r²SCAN+rVV10 gives P$_2$S$_7$U (Fddd) (at 600 K) a median speed of heat-carrying phonons along the highest-κ direction of 2.1 km s⁻¹ and a median lifetime of heat-carrying phonons along the direction of highest thermal conductivity of 16 ps.